Computed values

optB88-vdW predicts that a (0 0 1) slab of HfNbN2 (Pmmn, no. 59) (5.3 Å thick film) has a work function Φ of 3.2 eV.
r²SCAN predicts that a (110) surface slab of W (~9 Å thick, outermost W replaced by Ta) has a work function Φ of 4.8 eV.